PET-OMat-S (machine-learned potential) run on CaSn2Pb (space group P4/mmm) finished: average volume per atom = 28.3 Å³/atom
PBE+U run on Au1 Ca4 Mn1 O6 (space group Cmcm) finished: average volume per atom = 14.2 Å³/atom
CHGNet 0.3.0+D3(BJ) (machine-learned potential) run on Al2S3 (space group C2/m) finished: average volume per atom = 18.3 Å³/atom
PBE run on C1 Ge1 Sn1 Ti1 (space group P3m1) finished: average volume per atom = 18.9 Å³/atom